Relaxed structures from a DFT study of Re at the coincidence interface of Rh(111) with Ti-terminated TiN(111)

They can include metastable forms and reference structures, such as a clean host or a free molecule. Learned potentials proposed many of the starting structures, and made any amorphous part.

A periodic cell (N39ReRh95Ti52), relaxed in r2SCAN with the first 42 atoms held:
187
Lattice="10.7495 0 0 -5.3747 9.3093 0 5.3747 -3.1031 22.6404" pbc="T T T"
N -0.007 6.211 18.443
N 8.236 -2.382 18.465
N 11.131 -1.672 18.489
N 14.062 -0.972 18.465
N 6.213 -0.243 18.474
N 9.096 0.505 18.489
N 11.999 1.18 18.489
N 4.157 1.887 18.52
N 7.029 2.67 18.52
N 9.928 3.368 18.465
N 2.043 4.051 18.474
N 4.915 4.766 18.52
N 7.847 5.515 18.474
Ti 10.742 0.004 19.644
Ti 12.8 -2.107 19.669
Ti 4.987 -1.451 19.657
Ti 7.885 -0.723 19.669
Ti 2.906 0.68 19.663
Ti 5.868 1.402 19.665
Ti 8.7 2.19 19.663
Ti 11.541 2.843 19.669
Ti 3.639 3.527 19.665
Ti 6.594 4.395 19.665
Ti 9.505 5.058 19.657
Ti 1.61 5.716 19.657
Ti 4.495 6.453 19.663
Rh 3.951 -0.752 21.787
Rh 6.628 -0.761 21.791
Rh 9.431 -0.79 21.755
Rh 12.085 -0.733 21.755
Rh 8.003 1.464 21.804
Rh 10.709 1.537 21.755
Rh 2.626 1.647 21.804
Rh 9.418 3.81 21.787
Rh 1.387 3.95 21.791
Rh 8.087 6.134 21.791
Rh -0.007 6.211 21.763
Rh 5.473 6.212 21.804
Rh 2.733 6.264 21.787
Rh 5.28 1.582 21.918
Rh 6.732 3.795 21.918
Rh 4.089 3.946 21.918
Rh -0.029 1.544 1.422
Rh 8.064 1.537 1.409
Rh 2.664 1.561 1.405
Rh 5.389 1.556 1.401
Rh -1.39 3.878 1.447
Rh 1.298 3.861 1.442
Rh 4.016 3.865 1.401
Rh 6.706 3.901 1.408
Rh 2.706 6.179 1.446
Rh 5.384 6.227 1.411
Rh -2.692 6.256 1.439
Rh 1.379 8.514 1.438
Rh 4.049 8.523 1.425
Rh -4.034 8.564 1.423
Rh -1.333 8.575 1.447
Rh -0.006 6.211 1.483
Rh 1.343 0.792 3.597
Rh 4.031 0.796 3.615
Rh 6.709 0.782 3.595
Rh 9.398 0.772 3.615
Rh -0.019 3.098 3.623
Rh 2.683 3.105 3.612
Rh 5.37 3.106 3.607
Rh 8.043 3.1 3.618
Rh -1.359 5.438 3.628
Rh 1.346 5.425 3.63
Rh 4.039 5.416 3.598
Rh 6.71 5.438 3.615
Rh -2.691 7.782 3.622
Rh 0.006 7.773 3.63
Rh 2.7 7.751 3.623
Rh 5.378 7.763 3.617
Rh 2.683 0.009 5.806
Rh 5.393 0.013 5.803
Rh 8.086 0.003 5.825
Rh 10.733 -0.002 5.836
Rh 1.335 2.312 5.805
Rh 4.031 2.325 5.811
Rh 6.717 2.335 5.805
Rh 9.399 2.341 5.804
Rh -0.008 4.649 5.798
Rh 2.687 4.643 5.799
Rh 5.359 4.664 5.806
Rh 8.04 4.667 5.806
Rh -1.35 7.002 5.799
Rh 1.343 6.979 5.791
Rh 4.028 7.005 5.837
Rh 6.713 6.992 5.8
Rh -0.001 6.21 7.938
Rh 6.785 -0.77 7.984
Re 9.412 -0.788 7.995
Rh 12.077 -0.759 8.016
Rh 4.067 -0.749 7.982
Rh 2.7 1.547 8.008
Rh 10.713 1.531 8.019
Rh 5.398 1.565 7.999
Rh 8.065 1.552 8.014
Rh 1.325 3.845 7.973
Rh 4.026 3.862 7.997
Rh 6.693 3.895 7.998
Rh 9.363 3.901 7.981
Rh 2.694 6.185 7.983
Rh 5.347 6.222 8.014
Rh 8.034 6.241 7.974
Rh 1.278 5.374 10.14
Rh -1.364 5.52 10.139
Rh 0.082 7.735 10.144
Rh 2.734 7.673 10.23
Rh 9.406 0.746 10.271
Rh 1.309 0.799 10.319
Rh 4.109 0.767 10.265
Rh 6.788 0.762 10.29
Rh -0.107 3.108 10.253
Rh 2.63 3.055 10.264
Rh 5.373 3.108 10.291
Rh 8.029 3.182 10.266
Rh 3.978 5.369 10.283
Rh 6.699 5.509 10.275
Rh -2.64 7.85 10.253
Rh 5.41 7.782 10.277
Ti 4.869 -1.393 12.396
Ti 7.829 -0.663 12.402
Ti 10.741 0.003 12.418
Ti 2.85 0.731 12.392
Ti 5.746 1.461 12.408
Ti 8.676 2.124 12.396
Ti 0.861 2.863 12.398
Ti 3.749 3.601 12.403
Ti 6.601 4.263 12.405
Ti 9.512 4.926 12.394
Ti 1.715 5.788 12.401
Ti 4.563 6.472 12.395
Ti 7.41 7.128 12.401
N 0.443 4.551 13.54
N -1.672 6.65 13.541
N 1.204 7.432 13.538
N 9.484 -1.17 13.569
N 12.388 -0.497 13.57
N 4.521 0.251 13.586
N 7.42 0.981 13.597
N 10.35 1.681 13.568
N 2.497 2.391 13.593
N 5.365 3.108 13.617
N 8.26 3.803 13.586
N 3.315 5.267 13.587
N 6.18 5.95 13.595
Ti -0.009 6.211 14.743
Ti 11.142 -1.673 14.79
Ti 3.288 -0.96 14.777
Ti 6.187 -0.228 14.773
Ti 9.089 0.496 14.792
Ti 11.991 1.19 14.791
Ti 4.131 1.908 14.788
Ti 7.021 2.638 14.789
Ti 9.928 3.343 14.775
Ti 2.068 4.064 14.774
Ti 4.944 4.776 14.787
Ti 7.843 5.483 14.774
Ti 2.882 6.941 14.775
N 12.801 -2.153 16.024
N 4.95 -1.43 16.015
N 7.843 -0.701 16.025
N 10.742 0.004 16.03
N 2.89 0.71 16.035
N 5.782 1.44 16.046
N 8.681 2.162 16.035
N 11.58 2.868 16.025
N 3.714 3.582 16.046
N 6.603 4.302 16.046
N 9.504 5.016 16.014
N 1.644 5.737 16.014
N 4.528 6.451 16.035
Ti 6.601 -1.899 17.273
Ti 9.491 -1.181 17.267
Ti 12.395 -0.486 17.268
Ti 4.547 0.235 17.287
Ti 7.445 0.97 17.285
Ti 10.34 1.682 17.268
Ti 2.476 2.378 17.284
Ti 5.368 3.108 17.316
Ti 8.265 3.834 17.287
Ti 0.414 4.543 17.273
Ti 3.29 5.253 17.287
Ti 6.181 5.976 17.284
Ti 9.085 6.679 17.273

A periodic cell (N39ReRh95Ti52), relaxed in r2SCAN with the first 42 atoms held:
187
Lattice="10.7495 0 0 -5.3747 9.3093 0 5.3747 -3.1031 22.6404" pbc="T T T"
N -0.007 6.211 18.443
N 8.236 -2.382 18.465
N 11.131 -1.672 18.489
N 14.062 -0.972 18.465
N 6.213 -0.243 18.474
N 9.096 0.505 18.489
N 11.999 1.18 18.489
N 4.157 1.887 18.52
N 7.029 2.67 18.52
N 9.928 3.368 18.465
N 2.043 4.051 18.474
N 4.915 4.766 18.52
N 7.847 5.515 18.474
Ti 10.742 0.004 19.644
Ti 12.8 -2.107 19.669
Ti 4.987 -1.451 19.657
Ti 7.885 -0.723 19.669
Ti 2.906 0.68 19.663
Ti 5.868 1.402 19.665
Ti 8.7 2.19 19.663
Ti 11.541 2.843 19.669
Ti 3.639 3.527 19.665
Ti 6.594 4.395 19.665
Ti 9.505 5.058 19.657
Ti 1.61 5.716 19.657
Ti 4.495 6.453 19.663
Rh 3.951 -0.752 21.787
Rh 6.628 -0.761 21.791
Rh 9.431 -0.79 21.755
Rh 12.085 -0.733 21.755
Rh 8.003 1.464 21.804
Rh 10.709 1.537 21.755
Rh 2.626 1.647 21.804
Rh 9.418 3.81 21.787
Rh 1.387 3.95 21.791
Rh 8.087 6.134 21.791
Rh -0.007 6.211 21.763
Rh 5.473 6.212 21.804
Rh 2.733 6.264 21.787
Rh 5.28 1.582 21.918
Rh 6.732 3.795 21.918
Rh 4.089 3.946 21.918
Rh -0.033 1.548 1.421
Rh 8.058 1.54 1.409
Rh 2.66 1.565 1.41
Rh 5.385 1.559 1.406
Rh -1.393 3.88 1.445
Rh 1.295 3.864 1.441
Rh 4.013 3.87 1.406
Rh 6.701 3.903 1.408
Rh 2.703 6.181 1.445
Rh 5.38 6.23 1.405
Rh -2.697 6.26 1.432
Rh 1.375 8.52 1.44
Rh 4.044 8.527 1.424
Rh -4.039 8.568 1.416
Rh -1.336 8.58 1.446
Rh -0.007 6.216 1.481
Rh 1.328 0.787 3.596
Rh 4.021 0.801 3.615
Rh 6.711 0.785 3.612
Rh 9.394 0.78 3.616
Rh -0.027 3.107 3.62
Rh 2.673 3.112 3.613
Rh 5.362 3.116 3.609
Rh 8.038 3.113 3.618
Rh -1.374 5.448 3.609
Rh 1.336 5.429 3.628
Rh 4.04 5.435 3.596
Rh 6.707 5.447 3.611
Rh -2.697 7.786 3.619
Rh -0.004 7.773 3.628
Rh 2.692 7.754 3.622
Rh 5.373 7.769 3.615
Rh 2.671 0.02 5.801
Rh 5.373 0.019 5.804
Rh 8.069 0.015 5.809
Rh 10.74 0.016 5.811
Rh 1.327 2.346 5.833
Rh 4.029 2.33 5.8
Rh 9.38 2.338 5.802
Rh 6.708 2.351 5.811
Rh -0.004 4.65 5.817
Rh 2.658 4.643 5.821
Rh 5.349 4.668 5.804
Rh 8.039 4.68 5.8
Rh -1.361 7.001 5.79
Rh 1.34 7.002 5.789
Rh 4.018 6.986 5.807
Rh 6.694 7.005 5.808
Rh -0.009 6.209 7.939
Rh 6.745 -0.756 7.971
Rh 9.401 -0.778 8.014
Rh 4.053 -0.737 7.978
Rh 12.087 -0.741 8.011
Rh 2.677 1.58 8.008
Rh 5.379 1.583 7.996
Rh 8.044 1.589 8.008
Rh 10.73 1.593 8.013
Re 1.316 3.861 7.961
Rh 3.983 3.867 8.001
Rh 6.682 3.91 7.998
Rh 9.379 3.921 7.982
Rh 2.656 6.16 7.981
Rh 5.339 6.202 8.008
Rh 8.024 6.251 7.973
Rh 1.249 5.392 10.133
Rh 0.067 7.761 10.132
Rh -0.119 3.116 10.236
Rh 2.615 3.069 10.245
Rh -1.382 5.545 10.159
Rh 2.722 7.686 10.248
Rh -2.654 7.87 10.249
Rh 1.297 0.813 10.318
Rh 4.092 0.789 10.266
Rh 6.775 0.774 10.264
Rh 9.39 0.758 10.3
Rh 5.358 3.12 10.297
Rh 8.019 3.195 10.267
Rh 3.957 5.381 10.281
Rh 6.679 5.515 10.264
Rh 5.387 7.795 10.296
Ti 4.873 -1.403 12.394
Ti 7.83 -0.673 12.396
Ti 10.743 0.004 12.416
Ti 2.852 0.722 12.394
Ti 5.749 1.458 12.402
Ti 8.681 2.114 12.391
Ti 0.872 2.862 12.4
Ti 3.755 3.603 12.409
Ti 6.608 4.26 12.404
Ti 9.52 4.919 12.396
Ti 1.733 5.781 12.406
Ti 4.574 6.474 12.392
Ti 7.414 7.123 12.395
N 0.449 4.548 13.542
N -1.667 6.644 13.541
N 1.208 7.425 13.538
N 9.487 -1.173 13.569
N 12.39 -0.501 13.569
N 4.525 0.247 13.582
N 7.422 0.978 13.594
N 10.354 1.68 13.568
N 2.502 2.387 13.59
N 5.369 3.105 13.616
N 8.263 3.801 13.588
N 3.322 5.264 13.588
N 6.185 5.948 13.594
Ti -0.005 6.207 14.745
Ti 11.146 -1.675 14.791
Ti 3.292 -0.964 14.776
Ti 6.189 -0.231 14.771
Ti 9.091 0.494 14.791
Ti 11.995 1.189 14.791
Ti 4.134 1.905 14.786
Ti 7.023 2.636 14.787
Ti 9.93 3.341 14.775
Ti 2.071 4.06 14.774
Ti 4.947 4.775 14.788
Ti 7.847 5.482 14.774
Ti 2.886 6.939 14.776
N 12.804 -2.155 16.025
N 4.953 -1.432 16.014
N 7.844 -0.703 16.024
N 10.743 0.003 16.03
N 2.893 0.708 16.034
N 5.784 1.438 16.045
N 8.683 2.161 16.034
N 11.582 2.866 16.025
N 3.716 3.579 16.046
N 6.605 4.3 16.046
N 9.507 5.015 16.014
N 1.647 5.735 16.014
N 4.531 6.449 16.035
Ti 6.602 -1.899 17.273
Ti 9.492 -1.182 17.267
Ti 12.395 -0.487 17.267
Ti 4.548 0.235 17.286
Ti 7.446 0.969 17.284
Ti 10.341 1.681 17.269
Ti 2.477 2.377 17.285
Ti 5.369 3.107 17.316
Ti 8.266 3.833 17.286
Ti 0.415 4.542 17.273
Ti 3.291 5.253 17.287
Ti 6.182 5.975 17.284
Ti 9.087 6.679 17.273

A periodic cell (N39ReRh95Ti52), relaxed in r2SCAN with the first 42 atoms held:
187
Lattice="10.7495 0 0 -5.3747 9.3093 0 5.3747 -3.1031 22.6404" pbc="T T T"
N -0.007 6.211 18.443
N 8.236 -2.382 18.465
N 11.131 -1.672 18.489
N 14.062 -0.972 18.465
N 6.213 -0.243 18.474
N 9.096 0.505 18.489
N 11.999 1.18 18.489
N 4.157 1.887 18.52
N 7.029 2.67 18.52
N 9.928 3.368 18.465
N 2.043 4.051 18.474
N 4.915 4.766 18.52
N 7.847 5.515 18.474
Ti 10.742 0.004 19.644
Ti 12.8 -2.107 19.669
Ti 4.987 -1.451 19.657
Ti 7.885 -0.723 19.669
Ti 2.906 0.68 19.663
Ti 5.868 1.402 19.665
Ti 8.7 2.19 19.663
Ti 11.541 2.843 19.669
Ti 3.639 3.527 19.665
Ti 6.594 4.395 19.665
Ti 9.505 5.058 19.657
Ti 1.61 5.716 19.657
Ti 4.495 6.453 19.663
Rh 3.951 -0.752 21.787
Rh 6.628 -0.761 21.791
Rh 9.431 -0.79 21.755
Rh 12.085 -0.733 21.755
Rh 8.003 1.464 21.804
Rh 10.709 1.537 21.755
Rh 2.626 1.647 21.804
Rh 9.418 3.81 21.787
Rh 1.387 3.95 21.791
Rh 8.087 6.134 21.791
Rh -0.007 6.211 21.763
Rh 5.473 6.212 21.804
Rh 2.733 6.264 21.787
Rh 5.28 1.582 21.918
Rh 6.732 3.795 21.918
Rh 4.089 3.946 21.918
Rh -0.03 1.544 1.417
Rh 8.061 1.538 1.411
Rh 2.662 1.562 1.412
Rh 5.387 1.557 1.406
Rh -1.393 3.88 1.444
Rh 1.298 3.861 1.438
Rh 4.015 3.867 1.407
Rh 6.702 3.9 1.407
Rh 2.706 6.176 1.446
Rh 5.382 6.225 1.412
Rh -2.693 6.256 1.437
Rh 1.377 8.516 1.437
Rh 4.048 8.523 1.418
Rh -4.036 8.566 1.418
Rh -1.332 8.578 1.445
Rh -0.006 6.212 1.482
Rh 1.333 0.788 3.615
Rh 4.027 0.792 3.617
Rh 6.716 0.777 3.613
Rh 9.396 0.774 3.614
Rh -0.025 3.093 3.603
Rh 2.675 3.106 3.614
Rh 5.368 3.108 3.607
Rh 8.044 3.104 3.618
Rh -1.361 5.44 3.624
Rh 1.339 5.425 3.626
Rh 4.034 5.428 3.618
Rh 6.713 5.443 3.613
Rh -2.699 7.785 3.602
Rh 0.003 7.77 3.625
Rh 2.702 7.756 3.603
Rh 5.376 7.765 3.615
Rh 2.683 0.002 5.804
Rh 5.384 0.021 5.794
Rh 8.07 0.006 5.802
Rh 10.742 0.006 5.817
Rh 1.329 2.321 5.803
Rh 4.024 2.323 5.811
Rh 6.72 2.337 5.81
Rh 9.401 2.338 5.806
Rh 2.686 4.638 5.793
Rh -0.016 4.674 5.816
Rh 5.359 4.664 5.81
Rh 8.033 4.667 5.793
Rh -1.336 6.989 5.814
Rh 1.33 6.973 5.817
Rh 4.02 6.986 5.806
Rh 6.703 7 5.802
Re -0.007 6.213 7.942
Rh 4.079 -0.769 7.979
Rh 6.744 -0.787 7.969
Rh 9.403 -0.789 8.012
Rh 12.099 -0.756 8.012
Rh 2.699 1.552 8.011
Rh 5.391 1.565 7.995
Rh 8.05 1.576 8.012
Rh 10.723 1.562 8.013
Rh 1.307 3.865 7.969
Rh 4.02 3.859 7.994
Rh 6.693 3.901 7.993
Rh 9.37 3.934 7.98
Rh 2.654 6.162 7.981
Rh 5.354 6.197 8.01
Rh 8.054 6.25 7.969
Rh 1.278 5.372 10.136
Rh -1.376 5.524 10.137
Rh 0.081 7.746 10.136
Rh 9.397 0.747 10.299
Rh 1.307 0.803 10.298
Rh 4.107 0.773 10.265
Rh 6.782 0.759 10.265
Rh -0.112 3.112 10.263
Rh 2.627 3.061 10.265
Rh 5.369 3.109 10.291
Rh 8.022 3.186 10.265
Rh 3.979 5.37 10.263
Rh 6.697 5.509 10.266
Rh 2.733 7.671 10.263
Rh 5.401 7.781 10.298
Rh -2.64 7.856 10.264
Ti 4.863 -1.403 12.408
Ti 7.827 -0.669 12.396
Ti 10.74 0.002 12.414
Ti 2.851 0.728 12.39
Ti 5.748 1.459 12.402
Ti 8.685 2.117 12.39
Ti 0.865 2.863 12.396
Ti 3.75 3.602 12.401
Ti 6.606 4.261 12.402
Ti 9.525 4.925 12.408
Ti 1.714 5.799 12.409
Ti 4.565 6.474 12.392
Ti 7.408 7.127 12.397
N 0.446 4.55 13.545
N -1.673 6.648 13.545
N 1.204 7.432 13.545
N 9.485 -1.171 13.569
N 12.388 -0.497 13.569
N 4.522 0.25 13.584
N 7.422 0.982 13.594
N 10.353 1.68 13.569
N 2.5 2.39 13.593
N 5.367 3.107 13.616
N 8.263 3.803 13.585
N 3.315 5.267 13.584
N 6.18 5.949 13.594
Ti 11.143 -1.674 14.792
Ti 3.288 -0.961 14.777
Ti 6.187 -0.227 14.774
Ti 9.089 0.496 14.792
Ti 11.993 1.189 14.792
Ti 4.133 1.907 14.786
Ti 7.023 2.639 14.787
Ti 9.928 3.341 14.778
Ti 2.069 4.064 14.773
Ti 4.944 4.775 14.786
Ti 7.844 5.484 14.774
Ti -0.009 6.21 14.752
Ti 2.883 6.942 14.778
N 12.801 -2.153 16.026
N 4.951 -1.431 16.016
N 7.843 -0.701 16.026
N 10.742 0.004 16.029
N 2.892 0.71 16.035
N 5.783 1.44 16.045
N 8.682 2.162 16.035
N 11.581 2.867 16.026
N 3.715 3.581 16.046
N 6.603 4.301 16.046
N 9.505 5.016 16.016
N 1.645 5.736 16.015
N 4.529 6.45 16.035
Ti 6.602 -1.899 17.275
Ti 9.491 -1.181 17.267
Ti 12.395 -0.486 17.268
Ti 4.547 0.236 17.287
Ti 7.445 0.97 17.285
Ti 10.34 1.682 17.268
Ti 2.477 2.377 17.284
Ti 5.368 3.108 17.316
Ti 8.265 3.834 17.286
Ti 0.415 4.542 17.275
Ti 3.291 5.253 17.287
Ti 6.181 5.975 17.284
Ti 9.086 6.679 17.274

A periodic cell (N39ReRh95Ti52), relaxed in r2SCAN with the first 42 atoms held:
187
Lattice="10.7495 0 0 -5.3747 9.3093 0 5.3747 -3.1031 22.6404" pbc="T T T"
N -0.007 6.211 18.443
N 8.236 -2.382 18.465
N 11.131 -1.672 18.489
N 14.062 -0.972 18.465
N 6.213 -0.243 18.474
N 9.096 0.505 18.489
N 11.999 1.18 18.489
N 4.157 1.887 18.52
N 7.029 2.67 18.52
N 9.928 3.368 18.465
N 2.043 4.051 18.474
N 4.915 4.766 18.52
N 7.847 5.515 18.474
Ti 10.742 0.004 19.644
Ti 12.8 -2.107 19.669
Ti 4.987 -1.451 19.657
Ti 7.885 -0.723 19.669
Ti 2.906 0.68 19.663
Ti 5.868 1.402 19.665
Ti 8.7 2.19 19.663
Ti 11.541 2.843 19.669
Ti 3.639 3.527 19.665
Ti 6.594 4.395 19.665
Ti 9.505 5.058 19.657
Ti 1.61 5.716 19.657
Ti 4.495 6.453 19.663
Rh 3.951 -0.752 21.787
Rh 6.628 -0.761 21.791
Rh 9.431 -0.79 21.755
Rh 12.085 -0.733 21.755
Rh 8.003 1.464 21.804
Rh 10.709 1.537 21.755
Rh 2.626 1.647 21.804
Rh 9.418 3.81 21.787
Rh 1.387 3.95 21.791
Rh 8.087 6.134 21.791
Rh -0.007 6.211 21.763
Rh 5.473 6.212 21.804
Rh 2.733 6.264 21.787
Rh 5.28 1.582 21.918
Rh 6.732 3.795 21.918
Rh 4.089 3.946 21.918
Rh -0.031 1.547 1.418
Rh 8.06 1.54 1.405
Rh 2.66 1.565 1.409
Rh 5.387 1.56 1.405
Rh -1.391 3.882 1.447
Rh 1.297 3.865 1.435
Rh 4.014 3.872 1.404
Rh 6.7 3.905 1.402
Rh 2.704 6.182 1.445
Rh 5.381 6.23 1.409
Rh -2.695 6.262 1.435
Rh 1.377 8.52 1.437
Rh 4.046 8.528 1.421
Rh -4.037 8.569 1.42
Rh -1.335 8.58 1.443
Rh -0.005 6.218 1.477
Rh 1.331 0.795 3.609
Rh 4.027 0.802 3.61
Rh 6.714 0.786 3.608
Rh 9.395 0.78 3.611
Rh -0.03 3.109 3.606
Rh 2.677 3.113 3.608
Rh 5.366 3.115 3.603
Rh 8.04 3.112 3.602
Rh -1.366 5.442 3.613
Rh 1.339 5.431 3.623
Rh 4.034 5.432 3.613
Rh 6.707 5.447 3.61
Rh -2.695 7.789 3.615
Rh 0.001 7.777 3.621
Rh 2.694 7.758 3.618
Rh 5.374 7.771 3.612
Rh 2.68 0.018 5.801
Rh 5.381 0.02 5.789
Rh 8.068 0.021 5.8
Rh 10.743 0.016 5.812
Rh 1.319 2.335 5.781
Rh 4.023 2.334 5.797
Rh 9.392 2.345 5.803
Rh 6.719 2.352 5.788
Rh 2.674 4.648 5.797
Rh -0.02 4.66 5.787
Rh 5.358 4.666 5.804
Rh 8.039 4.677 5.793
Rh -1.357 6.993 5.768
Rh 1.344 6.992 5.788
Rh 4.024 6.992 5.806
Rh 6.701 7.006 5.803
Rh -0.015 6.226 7.932
Rh 6.763 -0.763 7.962
Rh 9.405 -0.773 8.016
Rh 12.082 -0.754 8.007
Rh 4.059 -0.738 7.98
Rh 2.696 1.559 8.021
Rh 5.389 1.573 8.005
Rh 8.046 1.588 8.006
Rh 10.723 1.568 8.01
Rh 1.319 3.856 7.971
Rh 4.021 3.883 7.987
Rh 6.691 3.91 7.993
Rh 9.357 3.92 7.979
Rh 2.674 6.177 7.981
Rh 5.354 6.205 8.013
Rh 8.029 6.255 7.97
Re 4.077 0.812 10.076
Rh 1.265 5.394 10.137
Rh -1.376 5.553 10.148
Rh 0.065 7.782 10.124
Rh -0.109 3.124 10.248
Rh 2.726 7.69 10.247
Rh 2.751 -1.402 10.272
Rh 1.309 0.821 10.314
Rh 6.742 0.778 10.285
Rh 9.391 0.759 10.296
Rh 2.635 3.055 10.278
Rh 5.355 3.103 10.3
Rh 8.021 3.202 10.262
Rh 3.97 5.386 10.265
Rh 6.688 5.524 10.277
Rh 5.398 7.798 10.302
Ti 4.864 -1.394 12.393
Ti 7.828 -0.674 12.397
Ti 10.742 -0.001 12.414
Ti 2.859 0.727 12.424
Ti 5.737 1.455 12.422
Ti 8.683 2.112 12.384
Ti 0.863 2.862 12.394
Ti 3.754 3.596 12.408
Ti 6.604 4.259 12.402
Ti 9.513 4.919 12.389
Ti 1.724 5.785 12.392
Ti 4.571 6.471 12.389
Ti 7.409 7.125 12.407
N 0.444 4.55 13.536
N -1.669 6.646 13.54
N 1.204 7.425 13.535
N 9.484 -1.174 13.568
N 12.387 -0.503 13.574
N 4.521 0.246 13.599
N 7.42 0.979 13.597
N 10.353 1.678 13.567
N 2.498 2.395 13.599
N 5.369 3.106 13.623
N 8.262 3.8 13.583
N 3.318 5.264 13.586
N 6.181 5.948 13.596
Ti -0.009 6.206 14.743
Ti 11.143 -1.673 14.792
Ti 3.29 -0.964 14.784
Ti 6.186 -0.231 14.772
Ti 9.09 0.494 14.791
Ti 11.994 1.188 14.791
Ti 4.133 1.908 14.796
Ti 7.026 2.638 14.789
Ti 9.927 3.34 14.773
Ti 2.068 4.061 14.773
Ti 4.946 4.775 14.787
Ti 7.845 5.48 14.774
Ti 2.885 6.939 14.775
N 12.802 -2.155 16.026
N 4.952 -1.433 16.015
N 7.843 -0.702 16.024
N 10.742 0.003 16.03
N 2.891 0.709 16.039
N 5.784 1.438 16.048
N 8.683 2.16 16.034
N 11.58 2.867 16.025
N 3.714 3.582 16.048
N 6.604 4.3 16.047
N 9.506 5.015 16.014
N 1.645 5.736 16.014
N 4.528 6.449 16.035
Ti 6.602 -1.9 17.273
Ti 9.49 -1.182 17.267
Ti 12.394 -0.487 17.27
Ti 4.548 0.235 17.289
Ti 7.446 0.969 17.285
Ti 10.34 1.682 17.267
Ti 2.476 2.377 17.285
Ti 5.369 3.108 17.317
Ti 8.265 3.834 17.286
Ti 0.414 4.542 17.273
Ti 3.29 5.252 17.287
Ti 6.181 5.976 17.284
Ti 9.087 6.678 17.274
